Calculated properties

HSE06 gives spinel Lu2MgS4 a theoretical least direct gap of 2.88 eV.